Simulation summary

Task: estimate the hybrid DFT (HSE06) result for cubic Sc5AgS8 (#216).
Answer: formation energy per atom -1.91 eV atom⁻¹

Q: What does DFT (r2SCAN) give for rhombohedral Ba2NF (#166)?
A: The formation energy per atom is -1.97 eV atom⁻¹.

Task: estimate the hybrid DFT (HSE06) result for orthorhombic Ru3Al2B2 (#65) (remark: doubtful: it includes the strain energy of another functional's geometry).
Answer: formation energy per atom -0.63 eV atom⁻¹

Q: What does DFT (r2SCAN) give for orthorhombic MnFe2Co (#25)?
A: The formation energy per atom is -0.02 eV atom⁻¹.

Q: What does hybrid DFT (HSE06) give for tetragonal ScTiNi2 (#123) (remark: doubtful: it includes the strain energy of another functional's geometry)?
A: The formation energy per atom is -0.42 eV atom⁻¹.

Q: What does DFT (LDA) give for hexagonal SrLaIn (#194) (remark: doubtful: it includes the strain energy of another functional's geometry)?
A: The formation energy per atom is -0.38 eV atom⁻¹.

Q: What does DFT (r2SCAN) give for monoclinic ordered Cs1.5Rb0.5AgP0.5As0.5 (#6)?
A: The formation energy per atom is -0.45 eV atom⁻¹.

Task: estimate the DFT (r2SCAN) result for rhombohedral ordered In0.75Al0.25Sb (#160).
Answer: formation energy per atom -0.23 eV atom⁻¹

Task: estimate the GAM result for hexagonal V3Zn3Al (#176) (remark: doubtful: it includes the strain energy of another functional's geometry).
Answer: formation energy per atom -0.04 eV atom⁻¹

Q: What does r²SCAN+SOC give for hexagonal Mg3Hf3Zr (#176)?
A: The formation energy per atom is 0.09 eV atom⁻¹.

Task: estimate the hybrid DFT (HSE06) result for monoclinic Sc6SiSe5 (#12) (remark: doubtful: it includes the strain energy of another functional's geometry).
Answer: formation energy per atom -1.67 eV atom⁻¹

Task: estimate the hybrid DFT (HSE06) result for tetragonal MgLa6Sn (#123) (remark: doubtful: it includes the strain energy of another functional's geometry).
Answer: formation energy per atom -0.27 eV atom⁻¹

Task: estimate the r²SCAN+D3(BJ)-ATM result for monoclinic VAlO3 (#11) (remark: not the ground state; doubtful: it includes the strain energy of another functional's geometry).
Answer: formation energy per atom -2.87 eV atom⁻¹

Task: estimate the DFT (LDA) result for orthorhombic ruthenium dinitride (#58) (remark: doubtful: it includes the strain energy of another functional's geometry).
Answer: formation energy per atom -0.09 eV atom⁻¹

Task: estimate the DFT (r2SCAN) result for BaIrO5 (P-1).
Answer: formation energy per atom -1.29 eV atom⁻¹

Q: What does optB88-vdW give for orthorhombic ordered Ti2PdSi0.5Ge1.5 (#38) (remark: doubtful: it includes the strain energy of another functional's geometry)?
A: The formation energy per atom is -0.55 eV atom⁻¹.

Q: What does DFT (PBEsol) give for Hf2Ge (I4/mcm)?
A: The formation energy per atom is -0.72 eV atom⁻¹.

Task: estimate the PET-MAD-S 1.6 (machine-learned potential) result for orthorhombic Hf4Zr2GaSb2 (#38).
Answer: formation energy per atom -0.63 eV atom⁻¹

Q: What does DFT (PBEsol) give for triclinic ordered Hf0.5Zr1.5Fe2Cu (#1)?
A: The formation energy per atom is -0.13 eV atom⁻¹.

Q: What does MACE-MPA-0 (machine-learned potential) give for Rb2K2CdP2 (R-3m)?
A: The formation energy per atom is -0.33 eV atom⁻¹.

Q: What does AM05 give for KAlSe2 (C2/c)?
A: The formation energy per atom is -1.10 eV atom⁻¹.

Q: What does hybrid DFT (HSE06) give for B35 iron germanide (remark: doubtful: it includes the strain energy of another functional's geometry)?
A: The formation energy per atom is 0.08 eV atom⁻¹.

Q: What does hybrid DFT (HSE06) give for orthorhombic HfSn2SiO8 (#71) (remark: doubtful: it includes the strain energy of another functional's geometry)?
A: The formation energy per atom is -2.38 eV atom⁻¹.

Task: estimate the DFT (LDA) result for ZrRhCuSi2 (I-4m2) (remark: doubtful: it includes the strain energy of another functional's geometry).
Answer: formation energy per atom -0.79 eV atom⁻¹